Simulation summary

Q: What does PBEsol give for ordered CdGe0.5Si0.5As2 (space group I-4)?
A: The elastic constant C44 is 41.45 GPa, the highest zone-centre vibration of the computed cell is 371.0 cm⁻¹, the Poisson's ratio (Hill average) is 0.293, the longitudinal speed of sound in a polycrystal is 4.424 km/s, the transverse speed of sound in a polycrystal is 2.392 km/s and the elastic Debye temperature is 274.4 K.